{"compound": "amorphous indium-zinc oxide (5:1 In:Zn)", "system": "O atom (neighbours In at 2.08 Å (which has 5 O), In at 2.12 Å (5 O), In at 2.21 Å (6 O), Zn at 2.25 Å (5 O); 3.72 Å from the defect) at an O vacancy holding two H (charge 0; as two H on metals; the missing O was bonded to 3 In; nearest metals In at 1.8 Å, In at 2.3 Å, In at 2.4 Å, In at 3.1 Å and In at 3.3 Å)", "method": "HSE06 on r2SCAN geometries", "remark": "such values missed their lab check; a learned potential made the glass", "C_Q(¹⁷O) [MHz]": 4.53, "electric field gradient asymmetry parameter": 0.40}
{"compound": "amorphous In-Zn oxide (In:Zn = 1:2)", "system": "O atom (bonded to 2 In and 2 Zn at 2.04 to 2.13 Å), defect-free, quenched sample 6", "method": "r2SCAN meta-GGA", "remark": "such values missed their lab check; a learned potential made the glass; the sign means little, as η is near 1", "C_Q(¹⁷O) [MHz]": -2.04, "electric field gradient asymmetry parameter": 0.96}
{"compound": "amorphous Ga-Zn oxide (Ga:Zn = 1:2)", "system": "O atom (bonded to 2 Ga and 1 Zn; 3.54 Å from the defect) at interstitial H (charge -1; as H on metal; nearest metals Zn at 1.7 Å, Zn at 1.7 Å, Zn at 2.6 Å, Ga at 2.7 Å and Zn at 2.7 Å)", "method": "HSE06 on r2SCAN geometries", "remark": "such values missed their lab check; a learned potential made the glass; usually not the lowest form at this charge", "C_Q(¹⁷O) [MHz]": 4.94}
{"compound": "amorphous InGaZnO_x (In/Ga/Zn molar ratio 5/1/6)", "system": "O atom (bonded to 2 In and 2 Zn; 3.93 Å from the defect) at interstitial H (charge +1; as a hydroxyl; nearest metals Zn at 2.5 Å, Zn at 2.5 Å, Zn at 2.5 Å, Zn at 2.6 Å and Zn at 2.8 Å)", "method": "LAK on r2SCAN geometries", "remark": "such values missed their lab check; a learned potential made the glass; includes a lasting rearrangement of the glass", "C_Q(¹⁷O) [MHz]": 3.92}
{"compound": "amorphous InGaZnO_x (In/Ga/Zn molar ratio 1/1/2)", "system": "O atom (bonded to 1 In, 1 Ga and 1 Zn; 2.72 Å from the defect) at an O vacancy holding one H (charge -1; as H on metal; the missing O was bonded to 1 Ga and 2 Zn; nearest metals Zn at 1.6 Å, Ga at 1.7 Å, Zn at 2.1 Å, Zn at 3.2 Å and Ga at 3.3 Å)", "method": "HSE06 on r2SCAN geometries", "remark": "such values missed their lab check; a learned potential made the glass; it may ionize in a larger cell; metals trap two of the electrons, and in HSE06 such forms are almost never as stable as charge +1", "C_Q(¹⁷O) [MHz]": 5.97}
{"compound": "amorphous InGaZnO_x (In/Ga/Zn molar ratio 2/3/1)", "system": "O atom (bonded to 1 In, 1 Ga and 2 Zn; 3.37 Å from the defect) at an O vacancy holding one H (charge +1; as H on metal; the missing O was bonded to 1 In, 1 Ga and 1 Zn; nearest metals In at 1.7 Å, Zn at 2.1 Å, Ga at 2.4 Å, In at 3.2 Å and In at 3.4 Å)", "method": "LAK on r2SCAN geometries", "remark": "such values missed their lab check; a learned potential made the glass; includes a lasting rearrangement of the glass; the sign means little, as η is near 1", "C_Q(¹⁷O) [MHz]": -2.03}
{"compound": "amorphous gallium-zinc oxide (2:1 Ga:Zn)", "system": "O atom (bonded to 3 Ga; 3.44 Å from the defect) at an O vacancy holding one H (charge +1; as H on metal; the missing O was bonded to 2 Ga and 2 Zn; nearest metals Zn at 1.9 Å, Ga at 1.9 Å, Zn at 2.4 Å, Ga at 2.4 Å and Zn at 3.4 Å)", "method": "LAK on r2SCAN geometries", "remark": "such values missed their lab check; a learned potential made the glass", "C_Q(¹⁷O) [MHz]": 4.90}
{"compound": "amorphous In-Ga-Zn oxide (In:Ga:Zn = 2:1:2)", "system": "O atom (bonded to 3 In; 3.53 Å from the defect) at an O vacancy (charge 0; the missing O was bonded to 2 In, 1 Ga and 1 Zn; nearest metals Zn at 1.5 Å, Ga at 1.6 Å, In at 2.7 Å, In at 2.7 Å and Zn at 3.2 Å)", "method": "LAK on r2SCAN geometries", "remark": "such values missed their lab check; a learned potential made the glass", "C_Q(¹⁷O) [MHz]": 3.57}